TaLi7O4F4 [I4/mmm, #139] by r²SCAN => ρ 4.54 g cm⁻³, formation energy ΔEcp relative to the most competing phases 26 meV/atom, cohesive energy per atom 5.03 eV/atom